{"compound": "AlFeNiTi", "space_group": "F-43m, cubic", "method": "PET-OMat-S (machine-learned potential)", "K_0 [GPa]": 167}